Calculated properties

At the r2SCAN+rVV10 on rescaled r2SCAN geometries level, I interstitial migration in Ti2N (P4_2/mnm) (remark: not checked against measurements; the lowest interstitial has a host atom off its site, which may take a high barrier to reach; in the undisturbed crystal it would dissolve less, bind to vacancies more strongly and perhaps move faster; the small cell strains the interstitial, raising its energy; the small cell strains the saddle, raising its energy; reaching this path from the most stable site may cost more) shows a migration barrier for diffusion in three dimensions (without zero-point energy) of 2.17 eV and a migration barrier for diffusion in three dimensions (with zero-point energy from r2SCAN) of 2.16 eV.
According to HISS, a Ga dangling bond (backed by three As) near the interface of Al2O3 on In0.5Ga0.5As(110) (1.2 Å into the In0.5Ga0.5As from interface 1, the upper (110) face of In0.5Ga0.5As against Al2O3, total charge 0, reaction: Ga• + NH3 → Ga-NH2 + H) (remark: one path at one site in one model; the dangling bond's spin starts on another atom; the released atom ends up bonded, not free; not checked against measurements) has a forward barrier of 1.27 eV, a reverse barrier of 1.92 eV and a reaction energy (final less initial state) of -0.65 eV.
At the r2SCAN+rVV10 level, interstitial H near the interface of amorphous Al2O3 on monolayer MoS2 (0.4 Å into the monolayer MoS2 from interface 1, bonded to 1 O at charge +1, bonded to 1 S at charge -1, Fermi level at the VBM of monolayer MoS2, against H2 molecules) (remark: one site in one model; its depth differs with its charge; not checked against measurements) shows a formation energy (charge +1) of -2.13 eV.
According to transition-state theory with Eckart tunneling on ωB97M-V//ωB97X-D3(BJ), the gas-phase silylation Ir(Me-amd)(CO)2 + Si2H6 → Ir(SiH3)(CO)2 + SiH3N(C(CH3)(NCH3))(CH3) (Me-amd: N,N'-dimethylacetamidinate) (remark: not checked against measurements) has a log10 of the reaction probability per collision (100 °C, high-pressure limit) of -11.7, a log10 of the reaction probability per collision (200 °C, high-pressure limit) of -10.5, a log10 of the reaction probability per collision (300 °C, high-pressure limit) of -9.7 and a log10 of the reaction probability per collision (400 °C, high-pressure limit) of -9.1.
According to rev-vdW-DF2//r2SCAN+rVV10, atomic N adsorbed on fluorinated α-Al2O3(0001), with 5.1 terminal F and 5.1 bridging F per nm² (0.73 adsorbates per nm²) (remark: not checked against measurements; a bond of the surface opens) has an adsorption energy (negative if bound) of -0.49 eV and an adsorption energy (against half a free N2 molecule) of 4.67 eV.
According to HSE06 on r2SCAN geometries, an O atom (bonded to 3 In and 1 Zn; 3.27 Å from the defect) at an O vacancy holding one H (charge -1; as H on metal; the missing O was bonded to 4 In; nearest metals In at 2.0 Å, In at 2.2 Å, In at 2.3 Å, In at 2.6 Å and Zn at 3.5 Å) in amorphous indium zinc oxide with an atomic In:Zn ratio of 2:1 (remark: such values missed their lab check; a learned potential made the glass; it may ionize in a larger cell; metals trap two of the electrons, and in HSE06 such forms are almost never as stable as charge +1; the sign means little, as η is near 1) has a quadrupole coupling C_Q of ¹⁷O of -1.76 MHz.
At the PBEsol on r2SCAN geometries level, Y substituted at the Ru position in non-crystalline Ru50Ta50 (arithmetic mean over sites) (remark: not checked against measurements; a learned potential made the glass; only 1 site gave a value; sites were chosen for an easy hop of the host's atom) shows a binding energy to a neighbouring Ru vacancy (positive if they attract) of 0.71 eV.
According to HSE06, the Pd_i defect in anosovite-type Ta3N5 (remark: a lower state may be missing; less sure for a partly filled d or f shell; a charge may not be stable; this method missed its lab check) has a transition level above valence band (+2/+1) of 1.33 eV, a transition level below conduction band (+2/+1) of 0.94 eV, a transition level above valence band (+1/0) of 1.38 eV and a transition level below conduction band (+1/0) of 0.89 eV.
According to HSE06, the Ge_Al-Y_Al complex in w-AlN (charge 0, spin 1/2, about C1 symmetry, nucleus: Y with 5 N at 2.16 to 2.93 Å, part of the defect, 2.92 Å from the atom with the most spin) (remark: this charge is never the stable one) has a net spin on the atom (in its Voronoi cell) of 0.119 electrons, a net s spin on the atom (in its PAW sphere) of 0.004 electrons, a net p spin on the atom (in its PAW sphere) of 0.042 electrons, a net d spin on the atom (in its PAW sphere) of 0.065 electrons and a net f spin on the atom (in its PAW sphere) of 0.012 electrons.
At the DD-r2SCAN level, Si on Hf's site in HfO2 (Pca21) (net spin 1 μB at charge +1 and 0 μB at charge 0) (remark: from an extrapolated curve; such barriers missed their lab check, and real ones can be far lower) shows a Marcus capture barrier (electron capture at charge +1) of 1.98 eV, a classical capture barrier from the configuration-coordinate curves (hole capture at charge 0) of 0.01 eV and a Marcus capture barrier (hole capture at charge 0) of 0.02 eV.
At the r²SCAN level, interstitial H in amorphous In-Ga-Sn oxide (In:Ga:Sn = 4:1:1) (charge +1, as a hydroxyl whose O is bonded to Ga at 1.88 Å, In at 2.15 Å, with the next O 1.98 Å from H) (remark: a learned potential made the glass; this method's wavenumbers just missed their lab check) shows a harmonic O-H stretch wavenumber of 3570 cm-1, a O-H bond length of 0.974 Å and a Bader charge of H of 0.62 e.
According to HSE06 on r2SCAN geometries, an O atom (bonded to 2 Ga; to 3 Ga without the defect; 1.61 Å from the defect) at interstitial H (charge +1; as a hydroxyl; nearest metals Ga at 2.3 Å, Ga at 2.4 Å, Ga at 2.5 Å, Ga at 2.6 Å and Ga at 3.4 Å) in amorphous gallium zinc oxide with an atomic Ga:Zn ratio of 5:1 (remark: such values missed their lab check; a learned potential made the glass; includes a lasting rearrangement of the glass) has a quadrupole coupling C_Q of ¹⁷O of -5.13 MHz.